formula & space group & functional & remark & threshold energy for direct absorption of 1 per micrometer [eV] & calculated excess of the optical onset over the energy gap [eV] & threshold energy for direct absorption of 10 per micrometer [eV] & absorption coefficient at 589 nm from direct transitions [per μm] & ideal PCE at 0.5 μm absorber thickness (direct transitions only) [%] \\
\hline
C7H11N3O4 & P21 & r2SCAN+rVV10 shifted to the HSE06 gap & - & 5.54 & 0.03 & 6.75 & 0.00 & 0.0 \\
Cu2Sc2O5 & Pna21, #33 & r2SCAN shifted to the HSE06 gap & - & 3.59 & 0.06 & 3.93 & 0.00 & 0.9 \\
C2H5N9O & P21/c, #14 & r2SCAN+rVV10 shifted to the HSE06 gap & - & 5.20 & 0.04 & 5.23 & 0.00 & 0.0 \\
Tl2Pb3Br8 & C2/m, #12 & r2SCAN shifted to the HSE06 gap with spin–orbit coupling & - & 3.01 & 0.05 & 3.51 & 0.00 & 4.4 \\
CaMg14CoO16 & P4/mmm, #123 & r2SCAN+U shifted to the HSE06 gap & - & 5.67 & 1.14 & 6.06 & 0.00 & 0.0 \\
Er5(BO3)2F9 & C2/c & r2SCAN shifted to the HSE06 gap & 4f levels left out & 8.50 & 0.42 & 8.80 & 0.00 & 0.0 \\
TlInP2S7 & C2, #5 & r2SCAN+rVV10 shifted to the HSE06 gap & - & 3.22 & 0.32 & 3.78 & 0.00 & 2.7 \\
Cr(SO4)F & C2/c, #15 & r2SCAN+U shifted to the HSE06 gap & - & 4.92 & 0.21 & 5.77 & 0.00 & 0.0 \\
Ba2HfTiO6 & P4mm, #99 & r2SCAN shifted to the HSE06 gap & - & 4.45 & 0.39 & 4.91 & 0.00 & 0.0 \\
gadolinium orthoniobate & P2/c, #13 & r2SCAN shifted to the HSE06 gap & - & 5.43 & 0.46 & 5.71 & 0.00 & 0.0 \\
CsRbTl2Br4 & P2/m, #10 & r2SCAN+rVV10 shifted to the HSE06 gap & - & 4.37 & 0.47 & 4.93 & 0.00 & 0.0 \\
AgMnP2O7 & P21/c, #14 & r2SCAN+U shifted to the HSE06 gap & - & 2.91 & 0.09 & 3.05 & 0.00 & 5.8 \\